{"formula": "regular Si atom (as a self-trapping site) near the interface of amorphous SiO2 on amorphous InGaZnO4", "case": "a-SiO2 side, 0.4 Å from interface 2, site with 4 O nearest neighbors", "xc": "HISS", "remark": "one site in one model; shallow levels aren't counted", "thermodynamically stable charge state for all Fermi levels in the gap of amorphous InGaZnO4 [e]": 0.00}
{"formula": "Hf-on-Ga substitutional defect near the amorphous HfO2/amorphous InGaZnO4 heterointerface", "case": "a-InGaZnO4 side, 6.1 Å from interface 1, site with 4 O nearest neighbors", "xc": "HSE06", "remark": "one site in one model; shallow levels aren't counted", "thermodynamically stable charge state for all Fermi levels in the gap of amorphous InGaZnO4 [e]": 1}